Calculated properties

Cd2Sn2Sb3As in C2
functional: DFT-HSE06
minimum vertical separation between the two lowest conduction bands near the CBM (HSE06, up to 5 eV): 1.13 eV
heavier-carrier mean m* from HSE06: 0.27 m_0
electron–hole directional contrast (HSE06): 1.9

CaKH3 in Pnma
functional: DFT-r2SCAN
formation energy: -0.5 eV/atom